Simulation summary

We ran GGA-PBE on Li3Co2SbO6 [C2/m] and found that its average nearest-neighbor distance at the 6-coordinate Co site is 2.134 angstrom.

When monoclinic CoPdNi₂Ge₄ [Pm, #6] is calculated with GGA-PBEsol, the average nearest-neighbor distance at the 6-coordinate Co site is 2.363 angstrom.